Calculated properties

a-InGaZnO4 (low density, 4.75 g/cc), O atom (neighbours Zn at 1.85 Å (which has 3 O), Ga at 1.89 Å (4 O), In at 2.12 Å (3 O); 2.71 Å from the defect) at an O vacancy holding one H (charge +1; as H on metal; the missing O was bonded to 2 In and 1 Zn; nearest metals In at 2.1 Å, Zn at 2.5 Å, In at 2.6 Å, Zn at 2.9 Å and Zn at 3.7 Å) by LAK ΔSCF on r2SCAN geometries (remark: not checked against measurements; a learned potential made the glass; without the cell's charged background, about 0.2 eV higher per unit of positive charge) -> O 1s XPS binding energy shift vs. the mean over O atoms in the defect-free film 0.40 eV